DFT results

Compound  System  Functional  Remark  Result
bare Ru(0001)  reaction Hf(NMe2)4 → C8H23HfN4* + H* (by C-H scission; Hf(NMe2)4 = tetrakis(dimethylamido)hafnium) at a full inhibitor layer of aniline (bound by aniline → C6H6N* + ½ H2; 1.9 per nm²), 1.57 nm² cell  optB88-vdW//r2SCAN+rVV10  not checked against measurements  transition-state level, with the zero of energy at the separated reactants -0.69 eV; activation energy E_a referenced to the adsorbed state 0.50 eV; inhibitor-induced shift in transition-state energy (inhibited minus uninhibited surface, each at its best site) 2.03 eV; ΔE_rxn (separated reactants → adsorbed products) -1.12 eV
amorphous Si3N4 with 4.3 NH2 and 4.3 NH per nm²  reaction N-H* + Ru(cymene)(chd) → N-Ru(cymene)(chd·H)* (Ru(cymene)(chd) = (1,3-cyclohexadiene)(p-cymene)ruthenium) at a full inhibitor layer of acetic acid (bound by AcOH + NH2* → C2H3O2* + NH3; 4.3 per nm²), 1.16 nm² cell  r2SCAN+rVV10  not checked against measurements; a spectator ligand has slipped on or left its metal; its edge-sharing tetrahedra may be unusually reactive; one patch of a glass that a learned potential made; the slab has a lower form  transition-state level, with the zero of energy at the separated reactants 2.02 eV; activation energy E_a referenced to the adsorbed state 2.97 eV; inhibitor-induced shift in transition-state energy (inhibited minus uninhibited surface, each at its best site) 1.38 eV; ΔE_rxn (separated reactants → adsorbed products) 1.02 eV
clean Cu(111)  reaction [C4H9S]* + Hf(NO3)4 → NO3* + [C4H9S]Hf(NO3)3 at a full inhibitor layer of butanethiol (bound by BuSH → C4H9S* + ½ H2; 6.1 per nm²), 1.48 nm² supercell  rev-vdW-DF2//r2SCAN+rVV10  not checked against measurements; a surface atom is drawn up, over an unknown barrier; an inhibitor lifts off the surface, over an unknown barrier; includes a rearrangement of the surface; the top may be a constrained point on the way into the layer  transition-state level, with the zero of energy at the separated reactants 2.22 eV
amorphous Al2O3 with 7.2 OH per nm²  reaction GeH4 → GeH3* + H* (with the H going to the surface's O), 1.11 nm² cell  r2SCAN+rVV10  this method missed its lab check on barriers; one patch of a glass that a learned potential made; the slab has a lower form  transition-state level, with the zero of energy at the separated reactants 1.15 eV
amorphous Al3O3N  reaction Al-O + H2O → Al-OH + H-O of one molecule with one Al-O bond, at one 1.85 Å bond picked for a low transition state, with the attacked Al bonded to 4 O and 1 N, and the leaving O to 3 Al at angles of 132° and 139° to the bond  rev-vdW-DF2 on r2SCAN+rVV10 geometries  barely checked against measurements; a learned potential made the glass; other bonds change too; probably about 0.2 eV too low, to judge by coupled cluster on molecules; the search is unsure in glasses with a metal; a higher saddle may lie on the way  E_TS (vs. free gas + empty glass) 0.28 eV
a-SiO2 (4.1 OH/nm²)  reaction O-H* + MoO2Cl2 → O-MoO2Cl* + HCl at a full inhibitor layer of ethanol (bound by EtOH + OH* → C2H5O* + H2O; 3.4 per nm²), 1.45 nm² supercell  ωB97M-V//r2SCAN+rVV10  not checked against measurements; one patch of a glass that a learned potential made; the slab has a lower form  transition-state level, with the zero of energy at the separated reactants 0.66 eV; activation energy E_a referenced to the adsorbed state 1.28 eV; ΔE_rxn (separated reactants → adsorbed products) 0.14 eV; overall reaction energy, separated reactants to separated products -0.01 eV
amorphous MoO3 with 4.1 OH per nm² (a model of molybdenum's native oxide)  reaction O-H* + Ru(chd)(CO)3 → O-Ru(CO)3(chd·H)* (Ru(chd)(CO)3 = tricarbonyl(1,3-cyclohexadiene)ruthenium), 1.46 nm² cell  r2SCAN+rVV10  this method missed its lab check on barriers; one patch of a glass that a learned potential made  transition-state level, with the zero of energy at the separated reactants -0.06 eV
hydroxylated monoclinic ZrO2(-111), with 4.5 bridging OH per nm²  reaction O-H* + Mo(C6H6)2 → O-Mo(C6H6)(C6H6·H)*, 1.33 nm² cell  rev-vdW-DF2//r2SCAN+rVV10  r2SCAN+rVV10 missed its lab check on barriers; a lower path may exist; a structure isn't fully relaxed; from a constrained structure, not a true saddle  transition-state level, with the zero of energy at the separated reactants 1.97 eV
clean W(110)  reaction Hf(NMe2)4 → Hf(NMe2)3* + NMe2* (Hf(NMe2)4 = tetrakis(dimethylamido)hafnium) at a full inhibitor layer of hexamethyldisilazane (bound by SiMe3(NHSiMe3) → Si2C6H18N* + ½ H2; 2.0 per nm²), 1.48 nm² supercell  r2SCAN+rVV10  not checked against measurements; from a constrained structure, not a true saddle; the inhibitors move aside, over an unknown barrier  transition-state level, with the zero of energy at the separated reactants 2.89 eV; activation energy E_a referenced to the adsorbed state 3.56 eV; inhibitor-induced shift in transition-state energy (inhibited minus uninhibited surface, each at its best site) 6.47 eV
hydrogenated amorphous silicon carbonitride (SiCN:H) with 21% H (modelled as Si46N32C26H28)  reaction Si-N + HF → Si-F + H-N of one molecule with one Si-N bond, at one 1.81 Å bond picked for a low transition state, with the attacked Si bonded to 2 N and 2 C, and the leaving N to 3 Si at angles of 95° and 130° to the bond  r2SCAN+rVV10  barely checked against measurements; the glass is a bond-switching model; this glass's gap and easiest reactions may be those of defects; probably about 0.2 eV too low, to judge by coupled cluster on molecules; the highest of 2 saddles  E_TS (vs. free gas + empty glass) -0.19 eV; E_TS − E(lowest state of the molecule beside the bond) 0.11 eV
porous organosilicate glass (SiCOH) with two methyl groups to three Si (modelled as Si27C18O45H54)  reaction Si-O + H2 → Si-H + H-O of one molecule with one Si-O bond, at one 1.64 Å bond picked for a low transition state and for a low product, with the attacked Si bonded to 3 O and 1 C, and the leaving O to 2 Si at an angle of 128° to the bond  rev-vdW-DF2 on r2SCAN+rVV10 geometries  barely checked against measurements; the glass is a bond-switching model; probably about 0.2 eV too low, to judge by coupled cluster on molecules  E_TS (vs. free gas + empty glass) 2.43 eV; E_TS − E(lowest state of the molecule beside the bond) 2.33 eV
amorphous Si2N2O with surface coverages of 1.7 nm⁻² for NH2, 3.4 nm⁻² for OH and 3.4 nm⁻² for NH  reaction N-H* + Hf(NMe2)4 → N-Hf(NMe2)3* + HNMe2 (Hf(NMe2)4 = tetrakis(dimethylamido)hafnium), 1.18 nm² supercell  r2SCAN+rVV10  this method missed its lab check on barriers; its edge-sharing tetrahedra may be unusually reactive; one patch of a glass that a learned potential made; the saddle may be that of another motion; the slab has a lower form  transition-state level, with the zero of energy at the separated reactants -1.14 eV
bare TiN(100)  reaction RuO4 → RuO3* + O* at a full inhibitor layer of CF3COOH (bound by CF3COOH → C2O2F3* + ½ H2; 5.6 per nm²), less one molecule per cell,, 1.78 nm² cell  optB88-vdW//r2SCAN+rVV10  not checked against measurements  transition-state level, with the zero of energy at the separated reactants -2.87 eV; activation energy E_a referenced to the adsorbed state 0.91 eV; inhibitor-induced shift in transition-state energy (inhibited minus uninhibited surface, each at its best site) 3.20 eV; ΔE_rxn (separated reactants → adsorbed products) -3.12 eV
amorphous SiCN:H with a hydrogen content of 39 at.% (simulation cell Si36N22C28H54)  reaction Si-CH3 + HCl → Si-Cl + CH4 of one molecule with one Si-CH3 bond, at a representative 1.87 Å Si–C bond, with the attacked Si coordinated by 4 C, and the leaving C by 3 H and 1 Si at 111°, 111° and 112° to that bond  PBE0-D3(BJ) on r2SCAN+rVV10 geometries  barely checked against measurements; the glass is a bond-switching model; probably about 0.2 eV too low, to judge by coupled cluster on molecules; a higher saddle may lie on the way  E_TS (vs. free gas + empty glass) 1.46 eV; E_TS − E(lowest state of the molecule beside the bond) 2.08 eV
pristine C54-TiSi2(001)  reaction HfCp2Me2 → C12H15Hf* + H* (by C-H scission; HfCp2Me2 = bis(cyclopentadienyl)dimethylhafnium), 1.57 nm² supercell  rev-vdW-DF2//r2SCAN+rVV10  r2SCAN+rVV10 missed its lab check on barriers; the slab has a lower form  transition-state level, with the zero of energy at the separated reactants -0.79 eV; max ΔE‡ from a minimum on the path 0.85 eV
a-HfO2 (6.7 OH/nm²)  reaction O-H* + Hf(OtBu)4 → O-Hf(OtBu)3* + tBuOH (Hf(OtBu)4 = tetrakis(tert-butoxo)hafnium) at a full inhibitor layer of butanethiol (bound by BuSH + OH* → C4H9S* + H2O; 3.3 per nm²), less one molecule per cell,, 1.19 nm² supercell  HSE06-D3(BJ)//r2SCAN+rVV10  not checked against measurements; an unconfirmed saddle; one patch of a glass that a learned potential made  transition-state level, with the zero of energy at the separated reactants -0.65 eV; inhibitor-induced shift in transition-state energy (inhibited minus uninhibited surface, each at its best site) 1.48 eV
a-InGaZnO4 (6.9 OH/nm²)  reaction O-H* + Hf(NMe2)4 → O-Hf(NMe2)3* + HNMe2 (Hf(NMe2)4 = tetrakis(dimethylamido)hafnium) at a full inhibitor layer of butanethiol (bound by BuSH + OH* → C4H9S* + H2O; 5.2 per nm²), 1.16 nm² supercell  optB88-vdW//r2SCAN+rVV10  not checked against measurements; from a constrained structure, not a true saddle; one patch of a glass that a learned potential made; the slab has a lower form  transition-state level, with the zero of energy at the separated reactants 4.40 eV; activation energy E_a referenced to the adsorbed state 5.43 eV; inhibitor-induced shift in transition-state energy (inhibited minus uninhibited surface, each at its best site) 6.40 eV
amorphous SiOCN (hydrogen content 11 at.%, cell composition Si40O40N18C10H14)  reaction Si-C + H2O → Si-OH + H-C of one molecule with one Si-C bond, 3-bond average, typical sites  PBE0-D3(BJ) on r2SCAN+rVV10 geometries  barely checked against measurements; the glass is a bond-switching model; probably about 0.2 eV too low, to judge by coupled cluster on molecules  E_TS (vs. free gas + empty glass) 1.70 eV; E_TS − E(lowest state of the molecule beside the bond) 2.17 eV
methylated silica glass (SiCOH) with equal numbers of methyl groups and Si atoms (simulation cell Si22C22O33H66)  reaction Si-CH3 + H2 → Si-H + CH4 of one molecule with one Si-CH3 bond, a single 1.85 Å bond, picked for its low TS energy, between the attacked Si (bound to 2 O, 2 C) and the leaving C (bound to 3 H, 1 Si, angles to the bond 111°, 111°, 113°)  PBE0-D3(BJ) on r2SCAN+rVV10 geometries  barely checked against measurements; the glass is a bond-switching model; other bonds change too; probably about 0.2 eV too low, to judge by coupled cluster on molecules  E_TS (vs. free gas + empty glass) 2.83 eV; E_TS − E(lowest state of the molecule beside the bond) 2.93 eV
Si4O5N2 glass  reaction Si-O + HF → Si-F + H-O of one molecule with one Si-O bond, single typical site: bond length 1.62 Å, Si under attack with 4 O neighbors, departing O with 2 Si neighbors and a bond angle of 131°  r2SCAN on r2SCAN+rVV10 geometries  barely checked against measurements; a learned potential made the glass; probably about 0.2 eV too low, to judge by coupled cluster on molecules  E_TS (vs. free gas + empty glass) 1.15 eV; E_TS − E(lowest state of the molecule beside the bond) 1.50 eV
amorphous Ta2O5 with 4.7 OH per nm²  reaction O-H* + HfCl4 → O-HfCl3* + HCl at a full inhibitor layer of butylphosphonic acid (bound by BuPO3H2 + OH* → PC4H10O3* + H2O; 4.7 per nm²), less one molecule per cell,, 1.27 nm² cell  ωB97M-V//r2SCAN+rVV10  not checked against measurements; an unconfirmed saddle; one patch of a glass that a learned potential made; the reference layer relaxed to a lower form; the slab has a lower form  transition-state level, with the zero of energy at the separated reactants 0.48 eV; activation energy E_a referenced to the adsorbed state 2.38 eV; inhibitor-induced shift in transition-state energy (inhibited minus uninhibited surface, each at its best site) 1.85 eV
Cu2O(100) with 5.6 bridging OH/nm² (model of native copper oxide)  reaction O-H* + AlMe2(OiPr) → O-AlMe2* + iPrOH (AlMe2(OiPr) = isopropoxodimethylaluminium), 1.43 nm² supercell  r2SCAN+rVV10  this method missed its lab check on barriers  transition-state level, with the zero of energy at the separated reactants -1.30 eV